Simulation summary

crystal & space group & theory & remark & result \\
\hline
Ba$_{4}$As$_{2}$S & I-42d, tetragonal & r2SCAN and r2SCAN+rVV10 & signs depend on the cell's orientation & Pockels tensor component r$_{63}$ -1.64 pm/V; Pockels tensor component r$_{41}$ -1.63 pm/V \\
ZnCdTe$_{2}$ & Cm, monoclinic & r2SCAN and r2SCAN+rVV10 & signs depend on the cell's orientation & Pockels tensor component r$_{51}$ 3.28 pm/V; Pockels tensor component r$_{13}$ 3.08 pm/V; Pockels tensor component r$_{11}$ 2.09 pm/V; Pockels tensor component r$_{21}$ -2.06 pm/V; Pockels tensor component r$_{33}$ -2.05 pm/V; Pockels tensor component r$_{62}$ -1.91 pm/V \\
Bi2TiO5 & Cmc21 & DFT-r2SCAN & signs depend on the cell's orientation & Pockels tensor component r$_{42}$ 5.89 pm/V; Pockels tensor component r$_{23}$ 5.08 pm/V; Pockels tensor component r$_{13}$ -0.84 pm/V; Pockels tensor component r$_{51}$ 0.83 pm/V; Pockels tensor component r$_{33}$ -0.34 pm/V \\
BiLa$_{3}$O$_{4}$Se$_{3}$ & Amm2, orthorhombic & DFT-r2SCAN & signs depend on the cell's orientation & Pockels tensor component r$_{42}$ -25.5 pm/V; Pockels tensor component r$_{13}$ -10.4 pm/V; Pockels tensor component r$_{51}$ -6.37 pm/V; Pockels tensor component r$_{23}$ -3.97 pm/V; Pockels tensor component r$_{33}$ -3.51 pm/V \\
Al$_{5}$As$_{2}$PSe$_{3}$ & Pmm2, orthorhombic & DFT-r2SCAN & signs depend on the cell's orientation & Pockels tensor component r$_{51}$ 1.29 pm/V; Pockels tensor component r$_{23}$ -1.23 pm/V; Pockels tensor component r$_{42}$ -1.22 pm/V; Pockels tensor component r$_{13}$ 1.07 pm/V; Pockels tensor component r$_{33}$ 0.44 pm/V \\
NbTiLaO$_{6}$ & C2, monoclinic & DFT-r2SCAN & signs depend on the cell's orientation & Pockels tensor component r$_{61}$ -0.09 pm/V; Pockels tensor component r$_{32}$ 0.02 pm/V \\
GaAs$_{3}$O$_{9}$ & Cc, monoclinic & DFT-r2SCAN & signs depend on the cell's orientation & Pockels tensor component r$_{23}$ 1.19 pm/V; Pockels tensor component r$_{42}$ 1.12 pm/V; Pockels tensor component r$_{11}$ 0.91 pm/V; Pockels tensor component r$_{33}$ -0.62 pm/V; Pockels tensor component r$_{13}$ -0.57 pm/V; Pockels tensor component r$_{51}$ -0.36 pm/V \\
MoO$_{3}$ (molybdic oxide) & Pc, monoclinic & r2SCAN and r2SCAN+rVV10 & signs depend on the cell's orientation & Pockels tensor component r$_{11}$ -33.9 pm/V; Pockels tensor component r$_{42}$ 27.2 pm/V; Pockels tensor component r$_{33}$ 27.0 pm/V; Pockels tensor component r$_{23}$ 18.3 pm/V; Pockels tensor component r$_{13}$ -7.55 pm/V; Pockels tensor component r$_{31}$ 5.36 pm/V \\
WCa$_{2}$SrN$_{4}$ & Pmn2$_{1}$, orthorhombic & DFT-r2SCAN & signs depend on the cell's orientation & Pockels tensor component r$_{33}$ 3.21 pm/V; Pockels tensor component r$_{13}$ -2.04 pm/V; Pockels tensor component r$_{23}$ -1.70 pm/V; Pockels tensor component r$_{51}$ -1.38 pm/V; Pockels tensor component r$_{42}$ -0.91 pm/V \\
Na$_{3}$AsS$_{3}$ (trisodium trithioarsenite) & P2$_{1}$3, cubic & DFT-r2SCAN & signs depend on the cell's orientation & Pockels tensor component r$_{41}$ 0.29 pm/V \\
orthorhombic AIS & - & DFT-r2SCAN & signs depend on the cell's orientation & Pockels tensor component r$_{33}$ -3.60 pm/V; Pockels tensor component r$_{23}$ 2.04 pm/V; Pockels tensor component r$_{13}$ 1.85 pm/V; Pockels tensor component r$_{51}$ 1.68 pm/V; Pockels tensor component r$_{42}$ 1.61 pm/V \\
InSbSe & Pm & r2SCAN and r2SCAN+rVV10 & signs depend on the cell's orientation & Pockels tensor component r$_{42}$ 0.78 pm/V; Pockels tensor component r$_{51}$ 0.70 pm/V; Pockels tensor component r$_{23}$ -0.37 pm/V; Pockels tensor component r$_{31}$ -0.32 pm/V \\